First-principles data

Within HSE, AlGaTeSSe [Cc] (1 + 1 superlattice) is found to have a volume of 29.0 Å³ per atom.

Within r²SCAN, hexagonal BaCuSb [P6_3/mmc] is found to have an elastic constant C44 of 30.57 GPa, a Poisson's ratio (Hill average) of 0.233, a longitudinal speed of sound in a polycrystal of 3.864 km/s, a transverse speed of sound in a polycrystal of 2.280 km/s and an elastic Debye temperature of 244.1 K.

Within vdW-DF-cx, orthorhombic Al2CrMnV4 [Pmmm] (periodic 2/2 multilayer) is found to have a density of states within about 0.4 eV of the Fermi level of 1.076 states/eV per atom.

Within HSE, tetragonal NbPd4 [I4/m] (remark: doubtful: it includes the strain energy of another functional's geometry) is found to have a formation energy of -0.47 eV per atom.

Within PBEsol+DMFT, triclinic Co2FeMn4Pd4Pt [P1] (periodic 2/2 multilayer) (remark: not the ground state) is found to have a largest lasting moment of a d shell in the paramagnet of 3.773 μB and a largest instantaneous moment of a d shell of 3.892 μB.

Within r²SCAN+D3(BJ), trigonal Hf4S2Se5Te [P3m1] is found to have a formation energy of -1.56 eV per atom.

Within r²SCAN, rhombohedral CdInSbSe [R3m] is found to have a lattice constant a of 4.518 Å, a lattice constant c of 21.88 Å, a density of 5.513 g/cm³, a mean distance to the nearest neighbour of 2.712 Å and a mean distance from Sb to its 4 nearest neighbours of 2.786 Å.

rhombohedral O2PtZn [R-3m] was studied in MS-B86bl, where its density of states within about 0.4 eV of the Fermi level equals 0.622 states/eV per atom.